{"formula": "interfacial Ni at coincident Ru(0001)/TaN(0001) (WC type, N-terminated)", "case": "substitutional at the Ru site under greatest compression, 1.01 nm² per solute, 16:13 supercell matching, rotation 13.9°, in-plane strain in TaN of 2.2% and 2.2%", "xc": "r²SCAN", "remark": "not checked against measurements; an idealized interface, with no sites tried inside the TaN", "energy of the segregated solute minus that of the solute on a substitutional site in bulk Ru [eV]": -0.45}
{"formula": "Mg at the (21-31) twin boundary in hcp Ru", "case": "substituting on the most open Ru site, one solute atom per 0.93 nm²", "xc": "r²SCAN", "remark": "this method missed its lab check", "energy of the segregated solute minus that of the solute on a substitutional site in bulk Ru [eV]": -0.77}
{"formula": "Al at the coincidence interface of Ru(0001) with two sheets of graphene", "case": "substituting on the most open Ru site, one solute atom per 0.82 nm², matched at 13:16 surface cells, rotated by 13.9°, graphene strained by -1% and -1%", "xc": "r2SCAN+rVV10", "remark": "not checked against measurements; an idealized interface, with no sites tried inside the graphene", "energy of the segregated solute minus that of the solute on a substitutional site in bulk Ru [eV]": -0.91}
{"formula": "Fe segregant at the Ti-terminated Ru(0001)/TiN(111) coincidence interface", "case": "one solute per 1.01 nm² of interface, lattice-matched at 16:13 surface cells with a 13.9° twist, mismatch strain of 0.3% and 0.3% taken up by TiN", "xc": "r²SCAN", "remark": "not checked against measurements; an idealized interface, with no sites tried inside the TiN", "segregation energy at the most stable site, relative to a substitutional site in bulk Ru (negative = favorable segregation) [eV]": -0.25}